Simulation summary

Compound	Space group	Case	Functional	Result
TlCu$_{2}$NbS$_{4}$	Ama2	gap: HSE06, wavelength: 470, thickness: 500	an independent-particle absorption spectrum (r2SCAN+rVV10, shifted to HSE06's gap)	computed blueshift of the optical absorption onset from the electronic band gap 0.29 eV; real part of the complex refractive index at 470 nm 3.26; birefringence (λ = 470 nm) 0.257
KIF$_{6}$	R3	-	r2SCAN	E$_{form}$ -2.0 eV per atom
RbLu2ScO5	C2/m	-	G0W0 from r2SCAN (with r2SCAN's spin-orbit coupling added)	computed lowest direct energy gap at the G0W0 level including spin–orbit interaction 5.42 eV; computed minimum direct gap minus fundamental gap from G0W0 with spin-orbit coupling 0.02 eV
KBiClF$_{6}$	Cm	start: HSE06	G0W0 from HSE06	smallest direct quasiparticle gap from G0W0 on top of HSE06 6.08 eV; minimum direct gap minus fundamental gap (G0W0 on HSE06) 0.00 eV
Mn$_{2}$Co$_{2}$N	P4/mmm	transition: Curie	r2SCAN	energy cost of spin disorder 160 meV per spin; ratio of spin-disordered to spin-ordered local moment magnitude 93 %; pressure change ΔP induced by magnetic disorder 0.0 GPa
SrCa$_{2}$SnS$_{4}$	Pmn2$_{1}$	-	HSE06	computed direct band gap 1.00 eV
CsTlTe$_{2}$	I4/mcm	-	HSE06	E$_{form}$ -0.6 eV per atom
CsBaPtAu	F$\bar{4}$3m	-	r2SCANh	volume 32 A^3/atom
Cr2F5	Cmmm	-	r2SCAN+U	E$_{form}$ -2.8 eV per atom
Ni$_{2}$CoSe$_{4}$	C2/m	-	r2SCAN	magnitude of the spin polarisation P at the Fermi energy 44 %
Sr2Lu2O5	Cmcm	-	r2SCANh	computed direct band gap 4.71 eV; volumetric mass density 7.54 g cm⁻³; energy relative to competing phases 54 meV/atom
NaCaAs	F$\bar{4}$3m	-	r2SCAN	ε$_{elec}$ from r2SCAN 5.72
Sr$_{3}$Cr$_{10}$O$_{16}$	P2$_{1}$/m	-	r2SCAN+U	E$_{form}$ -2.3 eV per atom
EuSiF6	R-3m	-	r2SCAN+U, with Eu²⁺ and U = 5 eV	r2SCAN+U energy of the lowest unoccupied 4f state 14.6 eV; energy position of the topmost occupied 4f state from r²SCAN+U 3.6 eV
CuCr2Se2SCl	P41	-	r2SCAN	volumetric mass density 4.82 g cm⁻³; energy relative to competing phases 6 meV/atom
Li$_{4}$Cu$_{2}$Se$_{3}$	Imm2	-	r2SCANh	E$_{form}$ -1.0 eV per atom
VCr$_{2}$GeB$_{4}$	Pmmm	spin-paired calculation	r2SCAN	E$_{form}$ -0.3 eV per atom
β-BaCu$_{2}$S$_{2}$	-	-	DD-r2SCANH with spin-orbit coupling	DD-r2SCANH minimum direct gap minus fundamental gap 0.00 eV
LiYVO$_{4}$	Pbcm	-	r2SCAN+U	E$_{form}$ -3.0 eV per atom
ZrTiCu	Cmcm	-	PBE	volume 17 A^3/atom
Cr$_{4}$O$_{5}$(OH)$_{3}$	Cm	-	r2SCAN+U	volumetric mass density 4.60 g cm⁻³; D(E$_{F}$) 0.094 per eV per atom
Ba$_{3}$ZnAl$_{2}$Si$_{3}$	P$\bar{6}$2m	-	r2SCAN	volumetric mass density 4.12 g cm⁻³; energy relative to competing phases -8 meV/atom; cohesive energy 3.67 eV per atom; D(E$_{F}$) 0.42 per eV per atom
BaCo$_{2}$(PO$_{4}$)$_{2}$	P$\bar{3}$	-	r2SCAN+U	E$_{form}$ -2.4 eV per atom
NaMn$_{2}$AlO$_{6}$	R3	-	HSE06	computed direct band gap 2.85 eV